Computed values

When FeC4O4 (Ibam, no. 72) is calculated with DD-RSH-CAM+SOC, the calculated band gap is 5.2 eV.
We ran hybrid DFT (HSE06) on Ca2GeO4 (Pbam) and found that its calculated band gap is 4.6 eV.
When CsKMgSe2 (I-4m2, no. 119) is calculated with hybrid DFT (HSE06), the calculated band gap is 2.4 eV.
We ran rVV10 on Nb3SnS7Se (P3m1) and found that its calculated band gap is 0.0 eV.
We ran revTPSS on InGa3As2Sb2 (R3m, no. 160) (ε_biax = +3% in the (11-20) plane) and found that its calculated band gap is 0.0 eV.
When ZrHfZn4 (F-43m, no. 216) is calculated with HSE12s, the calculated band gap is 0.0 eV.
We ran DFT (r2SCAN) on brownmillerite Sr2In2O5 (Ima2, no. 46) and found that its calculated band gap is 1.5 eV.
When K4CdAs2 (R-3m, no. 166) is calculated with HSE06@PBE, the calculated band gap is 1.2 eV.